Computed values

the reaction Pt(CH2CHCH2)2(g) + O3(g) → Pt(s) + 2 CH2CCH2(g) + O2(g) + H2O(g) was studied in CCSD(T) with measured sublimation enthalpies, where its enthalpy of reaction at 298 K equals -2.47 eV.